First-principles data

When the exit-channel complex of the protolysis RhCl(CO)2(g) + HBr(g) → RhBr(CO)2(g) + HCl(g) (multiplicity = 1) is calculated with ωB97X-D3(BJ), the separation of the hydrogen and chlorine atoms between which the reaction forms a bond is 1.32 angstrom and the Mayer bond order of the H–Cl bond formed in the reaction is 0.84.
When the RC for the gas-phase protolysis CrO2Cl2 + HN(CH3)2 → CrO2(N(CH3)2)Cl + HCl (multiplicity = 1) is calculated with ωB97X-D3(BJ), the separation of the hydrogen and chlorine atoms between which the reaction forms a bond is 2.46 angstrom and the Mayer bond order of the H–Cl bond formed in the reaction is 0.04.
When the gas-phase silylation NiCl2 + SiHCl3 → Ni(SiCl3)Cl + HCl is calculated with ωB97X-D3(BJ), the r_H–Cl (new bond in product 2) is 1.28 angstrom and the BO_Mayer(H–Cl) of the new bond in product 2 is 0.99.
We ran ωB97X-D3(BJ) on the reactant adduct in the vapor-phase protolysis step Zr(NH2)Cl3 + NH3 → Zr(NH2)2Cl2 + HCl (multiplicity = 1) and found that its separation of the hydrogen and chlorine atoms between which the reaction forms a bond is 3.09 angstrom and its Mayer bond order of the H–Cl bond formed in the reaction is 0.00.
We ran ωB97X-D3(BJ) on the protonolysis reaction RuCl3I(g) + HI(g) → RuCl2I2(g) + HCl(g) and found that its r_H–Cl (new bond in product 2) is 1.28 angstrom and its BO_Mayer(H–Cl) of the new bond in product 2 is 0.99.
We ran ωB97X-D3(BJ) on the reactant adduct in the vapor-phase protolysis step NiCl2 + CH3CH2OH → Ni(CH3CH2O)Cl + HCl (multiplicity = 3) and found that its separation of the hydrogen and chlorine atoms between which the reaction forms a bond is 2.74 angstrom and its Mayer bond order of the H–Cl bond formed in the reaction is 0.03.